First-principles data

| Formula | Theory | Remark | Minimum adatom–Mo distance in the ground-state adsorption geometry [Å] | Height above the topmost atom of the clean surface at the most stable adsorption site [Å] | QTAIM (Bader) charge at the minimum-energy site [e] | Absolute value of the Hirshfeld-projected spin moment on the adatom, most stable site [Bohr magnetons] |
|---|---|---|---|---|---|---|
| single Mo adatom on Mo(110) with a 3:1 Mo:Bi mixed surface layer | r2SCAN+rVV10 | the adatom is metastable, as it's lower once it enters or rearranges the surface; the adatom is partly embedded, or the surface buckles under it; the added element's arrangement is assumed | 2.44 | 0.84 | -0.06 | 0.00 |